Simulation summary

We ran rev-vdW-DF2 on the band of the bend of SiH bonded to three Si (2 modes per cell) at the reacting site before the step Si-H* + Si(nPr)(OMe)3 → Si-Si(nPr)(OMe)2* + MeOH on Si(100)-(2×1):H with one H bonded to each Si of every dimer (cell area 1.2 nm²) (remark: not checked against measurements) and found that its out-of-plane IR intensity per cell is 0.2 km/mol.

When the band of the symmetric C-H stretch of CH3 bonded to N (the lower in wavenumber of 2 such; 2 modes per cell) at the reacting site after the step Hf(NEtMe)4 → Hf(NEtMe)3* + NEtMe* on bare α-quartz SiO2(0001), closed by siloxane bridges (1.4 nm² cell) is calculated with r2SCAN+rVV10 (remark: not checked against measurements; the product may have lower forms), the out-of-plane IR intensity per cell is 16 km/mol.